Computed values

a collision-limit estimate on r²SCAN-D4//PBE0-D3(BJ) predicts that the gas-phase reaction [Ir(CO)4]2 → 2 Ir(CO)4 (remark: not checked against measurements; the dimer is a loose pair) has a log10 of the upper-bound first-order rate constant (s⁻¹) in the high-pressure limit at 200 °C of 0.8, a log10 of the upper-bound first-order rate constant (s⁻¹) in the high-pressure limit at 300 °C of 4.2 and a log10 of the upper-bound first-order rate constant (s⁻¹) in the high-pressure limit at 400 °C of 6.5.
r²SCAN+rVV10 predicts that 1,3-diisopropylimidazol-2-ylidene adsorbed on OH-terminated amorphous Al<sub>2</sub>O<sub>3</sub> (7.2 OH nm⁻²) (A = 2.22 nm² per cell) (remark: not checked against measurements; one patch of a glass that a learned potential made; the slab has a lower form) has a molecular adsorption energy (negative if bound) of -2.09 eV.
rev-vdW-DF2 predicts that the bond scission of adsorbed CF<sub>3</sub>C(O)<sub>2</sub>CHC(O)O that gives CF<sub>3</sub>C(O)<sub>2</sub>CHCO* and O* on copper (111) (remark: this method missed its lab check) has an activation energy from the adsorbed reactant of 0.77 eV.
r²SCAN ΔSCF on r²SCAN+rVV10 geometries gives a surface Zn atom (bonded to 3 O; 1.4 Å below the adsorbate-free surface's top heavy atom) beside reacted H2O (split into OH (on Ga and In) and H (on O)) on InGaZnO<sub>4</sub> (amorphous, bare surface) (surface coverage 0.86 nm⁻²) (remark: its lab check passed, but had no case like this; one small patch, and a learned potential made the glass; other products may be lower) a binding energy offset of the zinc 2p3/2 photoemission peak from the substrate's own peak of 1.05 eV, an initial-state contribution to the substrate-referenced zinc 2p3/2 binding-energy shift of 0.95 eV and a final-state component of the Zn 2p3/2 CLS (referenced to the substrate line) of 0.10 eV.
DD-RSH-CAM gives the copper interstitial (Cu<sub>i</sub>) in As1 Ge1 Se1 in No. 52 (remark: a lower state may be missing; a further charge may be stable; this method missed its lab check) an upper limit of the stable charge-state range of 1 e and a lower limit of the stable charge states of -1 e.
r2SCAN gives Si on Zn's site next to a vacancy of Zn in wurtzite ZnO in P63mc (charge 0) a net Bader charge of one oxygen atom located 3.2 Å from the centre of the defect of -1.49 e, a ⟨q<sub>Bader</sub>⟩ over 2 Zn atoms at 3.6 Å from the defect centre of 1.27 e, a net Bader charge of one oxygen atom located 3.6 Å from the centre of the defect of -1.24 e, a ⟨q<sub>Bader</sub>⟩ over 2 Zn atoms at 4.2 Å from the defect centre of 1.27 e and a ⟨q<sub>Bader</sub>⟩ over 3 Zn atoms at 4.3 Å from the defect centre of 1.27 e.
ωB97M-V/SMD//B3LYP-D4 with 12 explicit outer waters predicts that the SO<sub>4</sub> dianion in water (singlet; ligand, in any protonation state: sulfate) has a mean total intrinsic atomic orbital (IAO) charge of the outer-shell waters of -0.56 e.
PBEsol gives randomly distributed Si_Ti substitutional defects in titanium monosilicide (TiSi) in No. 62 (concentration 24% on the titanium sublattice, 12.0 per 100 sites overall) (remark: the lattice partly rebuilt itself on relaxing) a smallest nearest-neighbour separation between titanium atoms of 2.89 angstrom, a minimum Ti–Si nearest-neighbor distance of 2.44 angstrom and a smallest nearest-neighbour separation between silicon atoms of 2.27 angstrom.